Calculated properties

## splitting of chemisorbed CHCHNH into adsorbed CHCHN and a hydrogen adatom on Al-terminated Ni2Al3(10-11)
rev-vdW-DF2 results
remark: not checked against measurements
reaction energy E_rxn, non-interacting separate adsorbates: 0.10 eV

## hydroxylated monoclinic HfO2(001), with 7.6 bridging OH per nm², then modified (OH replaced by Br: 0.9 per nm²), recoil ejection of HfBr from the surface, outward momentum normal to the surface imparted to the entire HfBr moiety, attached via 6 Hf–O bonds with its Hf lying 2.44 Å beneath the topmost atom, 1.06 nm² simulation cell, 0 K
r²SCAN+rVV10 on r²SCAN geometries results
remark: not checked against measurements
energy to remove a neutral HfBr fragment to infinity without any relaxation: 22.28 eV

## AlN(10-10), with one NH2 on each top Al and one H on each top N, reaction N-AlCl2* + NH2 → N-AlCl(NH2)* + Cl (ligand's substitution by a radical; following N-H* + AlCl3 → N-AlCl2* + HCl; the grafted Al is bonded to one N and two NH2 of the surface), 0.93 nm² cell
transition-state theory on rev-vdW-DF2//r²SCAN+rVV10 results
remark: not checked against measurements; a barrierless path may exist; the products lie above the transition state
log10 surface reaction rate constant (s⁻¹, from the adsorbed state, 300 °C): 7.8
log10 surface reaction rate constant (s⁻¹, from the adsorbed state, 400 °C): 8.3

## p(2×2) asymmetric-dimer phase of bare Si(100), band of the twist of CH2 bonded to C and N (mixed with the wag of CH2 bonded to C and N; 4 modes per cell) at the reacting site after the step Hf(NEtMe)4 → Hf(NEtMe)3* + NEtMe*, slab model with a cell area of 1.2 nm²
DFT-PBEsol results
remark: not checked against measurements; the product may have lower forms
infrared band strength per cell for out-of-plane polarisation: 1.5 km/mol

## a-SiO2 (4.1 Si-CH3/nm²), etch step (*O)2Si(CH3)2 + HF(g) + H2O(g) → (*O)2SiF(CH3) + CH4(g) + H2O(g) (HF replacing CH3, with H2O as the proton's relay), Si site with initial bond lengths Si-O 1.64, 1.65 Å and Si-C 1.84, 1.85 Å, breaking the 1.85 Å bond, 1.45 nm² cell
HSE06-D3(BJ)//r²SCAN+rVV10 with a CCSD(T) cluster correction results
remark: r2SCAN+rVV10 missed its lab check on barriers; may include the release of crowding strain; one patch of a glass that a learned potential made; one site of one small amorphous model
E(TS) − E(adsorbed reactants): 2.48 eV

## reaction MoCp(CO)2(NO)* + O* → Mo(cyclo[CCHCHCHCH])(CO)2(NO)* + OH* on Mo(110) precovered with 11.4 O per nm², periodic surface cell of 1.75 square nanometres
harmonic transition-state theory on rev-vdW-DF2 results
remark: this method missed its lab check on clean surfaces' barriers; the layer rearranges into a higher form than its reference, and a lower one may exist; the layer rearranges into a lower form than its reference; the layer has a lower arrangement that the search missed; may be too fast, as any rise to the separated fragments isn't counted
log10 of the forward reaction rate per site in s⁻¹ at unit coverages and 200 °C: -9.3
log10 of the forward reaction rate per site in s⁻¹ at unit coverages and 300 °C: -5.4
log10 of the forward reaction rate per site in s⁻¹ at unit coverages and 400 °C: -2.7

## gas-phase ion-pair formation e⁻ + V(NtBu)H3 → VH3⁻ + NtBu⁺ (rearranged) + e⁻
CCSD(T)//ωB97X-D3(BJ) results
remark: not checked against measurements; some of this molecule's thresholds have a large triples correction
thermochemical threshold at 0 K: 9.64 eV

## V at the Σ7 (21-30)[0001] symmetric tilt grain boundary in hcp Ru, one solute atom per 0.61 nm²
DFT-PBEsol results
remark: the same calculation in r2SCAN missed its lab check
lowest segregation energy, referenced to a substitutional site in bulk Ru (negative values favour segregation): -0.47 eV

## amorphous oxide of In and Zn in the atomic ratio 2:1, O atom (bonded to 4 In; 2.77 Å from the defect) at an O vacancy holding one H (charge -1; as H on metal; the missing O was bonded to 3 In and 1 Zn; nearest metals In at 1.9 Å, In at 2.1 Å, In at 2.6 Å, Zn at 2.7 Å and In at 2.9 Å)
DFT (r2SCAN) results
remark: not checked against measurements; a learned potential made the glass; it may ionize in a larger cell; metals trap two of the electrons, and in HSE06 such forms are almost never as stable as charge +1; without the cell's charged background, about 0.2 eV higher per unit of positive charge; with the core hole its sign may differ
O 1s binding energy shift in the initial-state approximation, relative to the O mean in the pristine film: -0.05 eV
initial-state oxygen 1s core-electron binding energy minus that of the same atom without the defect: -0.19 eV

## Cu (Fm-3m), ordered alloy with Ga on 1 of 16 Cu sites, Cu15Ga (neutral, Im-3m), loaded in tension along [110] with the transverse and shear stresses relaxed
DFT (r2SCAN) results
remark: not checked against measurements; earlier instabilities weren't tested
ideal tensile strength (first maximum of the true stress): 4.96 GPa
critical engineering strain εc at peak tensile stress: 6.9 %
relative change in theoretical tensile strength σth vs. the pure host: -8.8 %

## Pca2₁ HfO2 with Sc on 6.25% and P on 6.25% of the cation sites, 0 GPa, one Hf28Sc2P2O64 quasirandom supercell, lowest of the unconstrained ferroelectric switching paths found, 32 formula units
HSE06 on r²SCAN+rVV10 geometries results
remark: not checked against measurements; the path passes a structure below both polar states; its saddle is one of uniform reversal
ferroelectric switching barrier: 25.1 meV per formula unit

## amorphous Si3N4 surface terminated with 4.3 NH2 and 4.3 NH per nm², etch step (*N)3Si(NH2) + HF(g) + NH3(g) → (*N)2SiF(NH2) + *NH + NH3(g) (HF breaking the Si-N back bond, with NH3 as the proton's relay), Si site with initial Si-N bond lengths of 1.73, 1.73, 1.79 and 1.79 Å, cleavage of the 1.79 Å bond, 1.16 nm² surface cell
r²SCAN+rVV10 results
remark: not checked against measurements; one patch of a glass that a learned potential made; one site of one small amorphous model; the product has a lower form; the surface is metastable, as it has a lower form
energy of reaction for the most favourable site examined, with reactants and products at infinite separation: -2.14 eV